Simulation summary

Crystal; System; Theory; Remark; Result
reaction Ru(CH2CHCH2)2(cod)(g) + 3/2 CH3OH(g) → Ru(s) + 14/3 CH3CHCH2(g) + 3/2 CO(g); cod: 1,5-cyclooctadiene; RPBE//rev-vdW-DF2; this method missed its lab check, putting depositions too far uphill; "reaction energy from total electronic energies -0.80 eV; free energy of reaction, ΔG_r, at 200 °C and a partial pressure of 1 bar for each gas -4.74 eV; free energy of reaction, ΔG_r, at 300 °C and a partial pressure of 1 bar for each gas -5.49 eV; free energy of reaction, ΔG_r, at 400 °C and a partial pressure of 1 bar for each gas -6.23 eV"
reduced-density amorphous InGaZnO4 (ρ = 5.53 g cm⁻³); "In atom (bonded to 5 O; 3.64 Å from the defect) at interstitial H (charge +1; as a hydroxyl; nearest metals Ga at 2.3 Å, Zn at 2.6 Å, Zn at 2.9 Å, Zn at 3.6 Å and Zn at 3.6 Å)"; LAK on r2SCAN geometries; "such values missed their lab check, which had only other elements; a learned potential made the glass; includes a lasting rearrangement of the glass"; ¹¹⁵In quadrupolar coupling constant C_Q 173 MHz